DFT results

crystal	method	shortest Mo-N distance (adsorbate Mo, surface N) [Å]	d_min(Mo_ads-Mo_surf) [Å]	shortest C-Mo distance (adsorbate C, surface Mo) [Å]	shortest O-Mo distance (adsorbate O, surface Mo) [Å]	intra-adsorbate Mo–C bond length [Å]	intra-adsorbate C–O bond length [Å]
Mo(CO) adsorbed on Mo/N-terminated β-Mo2N(001)	rev-vdW-DF2	2.13	2.34	2.61	2.19	1.92	1.23